{"compound": "TiZrHf₄N₆", "space_group": "P3", "system": "Ti_Hf⁰ (site 1 of 2), relative to the pure elements, supercell of 36 atoms", "method": "r²SCAN", "formation energy E_f [eV]": 0.27}
{"compound": "MnFeNi2", "space_group": "Pmmm", "method": "r²SCAN", "remark": "not the ground state", "density of states within about 0.2 eV of the Fermi energy [states/eV per atom]": 0.616, "Fermi-surface average of vF [10⁵ m/s]": 4.228, "near-EF spin polarization [%]": -49.64, "maximum spin magnetic moment on a single atom [Bohr magnetons]": 3.414}
{"compound": "Mg2CdZnO4", "space_group": "P4/mmm", "system": "neutral Mg vacancy (site 1 of 2), 32-atom cell", "method": "r²SCAN", "mean outward NN displacement Δr around the defect [angstrom]": 0.165, "maximum change in position of a host atom [angstrom]": 0.209}
{"compound": "ZrTaSe2Te2", "space_group": "P-3m1", "method": "rVV10", "bulk modulus K [GPa]": 36}
{"compound": "TiSiNbGe₃", "space_group": "C2", "system": "Vac_Ge⁰ (next to 3 Ge, 3 Nb, 2 Si and 2 Ti), 36-atom supercell", "method": "HSE12s", "density of states within about 0.4 eV of the Fermi energy [states/eV per atom]": 0.295}
{"compound": "AgSrP", "space_group": "P6₃/mmc", "system": "Ge_P, 1 out of 8", "method": "r²SCAN", "remark": "doubtful: the moment doesn't fit the electron count, so bands are partly filled on this k-mesh", "total spin magnetic moment of the cell [Bohr magnetons]": 0.548, "maximum spin magnetic moment on a single atom [Bohr magnetons]": 0.088}
{"compound": "Nb2Co3Zn2", "space_group": "R-3m", "system": "(0001) surface, 6.3 Å film", "method": "r²SCAN", "remark": "doubtful", "specific surface energy [J/m2]": 1.29}
{"compound": "Zn₃Zr", "space_group": "P6₃/mmc", "method": "r2SCAN+SOC", "formation energy from the elements [eV/atom]": -0.32}
{"compound": "SnLaMg", "space_group": "I4/mmm", "method": "HISS", "computed Eg [eV]": 0.00}
{"compound": "Cu₃Ni₂", "space_group": "C2/m", "method": "HSE", "density of states within about 0.4 eV of the Fermi energy [states/eV per atom]": 0.280, "near-EF spin polarization [%]": -21.29, "maximum spin magnetic moment on a single atom [Bohr magnetons]": 0.870}
{"compound": "Mo₄VTa₅", "space_group": "P4/mmm", "system": "(110) surface, film 6.8 angstroms in thickness", "method": "MACE-MPA-0 (machine-learned potential)", "specific surface energy [J/m2]": 2.66}
{"compound": "Sc₃Sb₂Te", "space_group": "C2/m", "system": "As_Sb, 1 out of 10", "method": "HSEsol", "density of states within about 0.4 eV of the Fermi energy [states/eV per atom]": 0.301}